DFT results

cubic TiW (Pm-3m), -2.4% uniaxial strain parallel to [111]; EAM (force field); strain energy per atom 10.36 meV/atom; axial stress under uniaxial loading (tensile positive) -8.594 GPa